DFT results

GeZrF$_6$ (Cmme)
functional: LDA
remark: doubtful: it includes the strain energy of another functional's geometry
E$_f$: -3.34 eV per atom

ScCs$_2$I$_5$ (P4/mmm)
functional: PET-OMAD-S (machine-learned potential)
E$_f$: -1.56 eV per atom